Computed values

Crystal & Symmetry & Method & Result \\
\hline
GePTe3 & R-3 & MACE-MPA-0+D3(BJ) (machine-learned potential) & C$_{44}$ 10.82 GPa; Poisson's ratio (Hill) 0.307 \\
Ba4CuPdSi6 & Fmm2 & AM05 & D(E) averaged from about 0.4 eV below to about 0.4 eV above E$_F$ 0.469 states/eV per atom \\